Computed values

Q: What does r2SCAN ΔSCF on r2SCAN+rVV10 geometries give for a Zr atom (in C7H10NZr; bonded to N and 6 C, and to 2 O of the surface) of the adsorbed product of the step O-Zr(C5H5)(NMe2)2* → O-Zr(C5H5)(NMeCH2)* + HNMe2 (earlier: ZrCp(NMe2)3 binds at O-H and loses NMe2 as HNMe2) on hydroxylated (-111) surface of monoclinic ZrO<sub>2</sub> with 4.5 bridging OH groups per nm² (coverage 0.75 per nm²) (remark: not checked against measurements; the product may have lower forms; less sure for a transition metal in a compound)?
A: The shift in Zr 3d5/2 binding energy from Zr bonded to 3 N and 5 C in gas-phase ZrCp(NMe2)3 is -0.55 eV, the initial-state part of the Zr 3d5/2 shift (relative to Zr bonded to 3 N and 5 C in gaseous ZrCp(NMe2)3) is 0.27 eV and the final-state (screening) part of the Zr 3d5/2 shift (relative to Zr bonded to 3 N and 5 C in gaseous ZrCp(NMe2)3) is -0.82 eV.